Computed values

Task: estimate the r2SCAN meta-GGA result for Zr2RuAl3 (space group P6_3/mmc) (nonmagnetic calculation).
Answer: density 5.90 g/cm³, cohesive energy 5.43 eV/atom and states at Fermi level 0.833 per eV per atom

Task: estimate the r2SCAN+U result for LiNiNbO4 (space group P4_122).
Answer: density 4.78 g/cm³ and energy above competing phases 44 meV/atom

Q: What does r2SCAN meta-GGA give for Mn2Fe3Ge (space group P6_3/mmc)?
A: The density is 7.32 g/cm³, the energy above competing phases is 77 meV/atom, the cohesive energy is 4.08 eV/atom and the states at Fermi level is 0.51 per eV per atom.

Q: What does r2SCAN meta-GGA give for CaAl2 (space group Imma)?
A: The density is 2.30 g/cm³, the energy above competing phases is 32 meV/atom, the cohesive energy is 3.42 eV/atom and the states at Fermi level is 0.31 per eV per atom.
In experiments on CaAl2 (Fd-3m), the density is 2.405 g/cm³ (X-ray density).

Task: estimate the r2SCAN meta-GGA result for La3AgN (space group Pnma).
Answer: density 6.85 g/cm³, energy above competing phases -23 meV/atom, cohesive energy 4.65 eV/atom and states at Fermi level 0.63 per eV per atom

Task: estimate the r2SCAN meta-GGA result for LuWN3 (space group C2/c).
Answer: density 8.91 g/cm³, energy above competing phases -76 meV/atom and cohesive energy 6.50 eV/atom

Task: estimate the r2SCAN meta-GGA result for ScHfRu2 (space group Fm-3m).
Answer: density 10.71 g/cm³, energy above competing phases -7 meV/atom, cohesive energy 6.51 eV/atom and states at Fermi level 0.43 per eV per atom

Task: estimate the r2SCAN+rVV10 result for AgSbTe (space group C2/m).
Answer: density 6.48 g/cm³, energy above competing phases 109 meV/atom, cohesive energy 2.79 eV/atom and states at Fermi level 0.12 per eV per atom

Q: What does r2SCAN meta-GGA give for NaCuZrSe3 (space group Cmcm)?
A: The density is 5.20 g/cm³, the energy above competing phases is 8 meV/atom and the cohesive energy is 4.29 eV/atom.

Task: estimate the r2SCAN meta-GGA result for Zr36Be (space group C2) (nonmagnetic calculation).
Answer: density 6.37 g/cm³, cohesive energy 5.59 eV/atom and states at Fermi level 0.841 per eV per atom

Q: What does r2SCAN meta-GGA give for FeIr7 (space group Fm-3m)?
A: The density is 20.73 g/cm³, the energy above competing phases is -18 meV/atom, the cohesive energy is 6.89 eV/atom and the states at Fermi level is 0.73 per eV per atom.

Task: estimate the r2SCAN meta-GGA result for NbIn31P32 (space group P-43m).
Answer: density 4.69 g/cm³, energy above competing phases 37 meV/atom and cohesive energy 3.32 eV/atom

Task: estimate the r2SCAN meta-GGA result for Sr2Pd3As3 (space group Cmcm).
Answer: density 6.91 g/cm³, energy above competing phases 190 meV/atom, cohesive energy 3.82 eV/atom and states at Fermi level 0.62 per eV per atom

Task: estimate the r2SCAN meta-GGA result for YRhSi (space group Pnma).
Answer: density 6.77 g/cm³, energy above competing phases -8 meV/atom, cohesive energy 5.85 eV/atom and states at Fermi level 0.42 per eV per atom

Q: What does B3LYP give for CaZn15O16 (space group Cm)?
A: The density is 5.28 g/cm³ and the energy above competing phases is 13 meV/atom.

Q: What does r2SCAN meta-GGA give for LaRhO3 (space group Pnma)?
A: The density is 7.68 g/cm³, the energy above competing phases is -70 meV/atom and the cohesive energy is 5.97 eV/atom.
Experimentally, it has a density of 7.866 g/cm³ (perovskite, from unit-cell volume).

Q: What does r2SCAN meta-GGA give for Sc5HfN4 (space group C2/m)?
A: The density is 5.46 g/cm³, the energy above competing phases is 49 meV/atom, the cohesive energy is 6.28 eV/atom and the states at Fermi level is 0.33 per eV per atom.

Q: What does r2SCAN meta-GGA give for Sc5C (space group C2/m)?
A: The density is 3.03 g/cm³, the energy above competing phases is 50 meV/atom, the cohesive energy is 4.86 eV/atom and the states at Fermi level is 0.65 per eV per atom.

Task: estimate the r2SCAN meta-GGA result for Ca2InN (space group Cmcm).
Answer: density 3.95 g/cm³, energy above competing phases -14 meV/atom, cohesive energy 3.68 eV/atom and states at Fermi level 0.28 per eV per atom
In the lab, Ca2InN (orthorhombic) shows a density of 3.915 g/cm³ (single crystal, 160 K, X-ray density from lattice parameters).

Q: What does r2SCAN+rVV10 give for RbPaO3 (space group Pm-3m)?
A: The density is 7.26 g/cm³, the energy above competing phases is -160 meV/atom and the cohesive energy is 6.64 eV/atom.

Q: What does HSE06 hybrid DFT give for SmAgZnP2 (space group P2/m)?
A: The density is 6.43 g/cm³ and the energy above competing phases is 16 meV/atom.

Q: What does r2SCAN meta-GGA give for ThGeSe (space group I4/mmm)?
A: The density is 8.75 g/cm³, the energy above competing phases is -97 meV/atom, the cohesive energy is 5.56 eV/atom and the states at Fermi level is 0.16 per eV per atom.
Experimentally, ThGeSe (P4/nmm) has a density of 8.91 g/cm³ (from X-ray cell).

Task: estimate the r2SCAN meta-GGA result for Sn3Se4 (space group Pbam).
Answer: density 5.17 g/cm³, energy above competing phases 24 meV/atom and cohesive energy 3.26 eV/atom

Q: What does r2SCAN meta-GGA give for Sr2VO4Cl (space group Pbcm)?
A: The density is 3.83 g/cm³, the energy above competing phases is -19 meV/atom and the cohesive energy is 5.74 eV/atom.

Task: estimate the r2SCANh result for Hf8Si(CN2)3N10 (space group C2/m) (nonmagnetic calculation).
Answer: density 8.11 g/cm³

Task: estimate the r2SCAN meta-GGA result for SrSiO3 (space group Pm-3m).
Answer: density 5.55 g/cm³, energy above competing phases 278 meV/atom and cohesive energy 5.99 eV/atom
In the lab, SrSiO3 (hexagonal SrSiO3) shows a density of 3.65 g/cm³ (single crystal).

Q: What does r2SCAN+rVV10 give for Cd2Sn2BiP3 (space group C2)?
A: The density is 5.72 g/cm³, the energy above competing phases is 57 meV/atom and the cohesive energy is 2.91 eV/atom.

Q: What does r2SCAN+rVV10 give for Sr2ZnMoO6 (space group P2_1/c)?
A: The density is 5.84 g/cm³, the energy above competing phases is -13 meV/atom and the cohesive energy is 5.52 eV/atom.

Q: What does r2SCAN+rVV10 give for MnTiSe4 (space group P2/m)?
A: The density is 5.35 g/cm³, the energy above competing phases is 27 meV/atom, the cohesive energy is 4.17 eV/atom and the states at Fermi level is 0.31 per eV per atom.

Task: estimate the r2SCAN meta-GGA result for NbPd15B8 (space group Cm).
Answer: density 9.56 g/cm³, energy above competing phases 98 meV/atom, cohesive energy 5.13 eV/atom and states at Fermi level 0.33 per eV per atom

Task: estimate the r2SCAN meta-GGA result for Ti8Si (space group C2/m).
Answer: density 4.54 g/cm³, energy above competing phases 92 meV/atom, cohesive energy 4.83 eV/atom and states at Fermi level 0.82 per eV per atom

Q: What does r2SCAN meta-GGA give for LiIn11(PF6)12 (space group P-3m1)?
A: The density is 3.52 g/cm³, the energy above competing phases is 45 meV/atom and the cohesive energy is 4.01 eV/atom.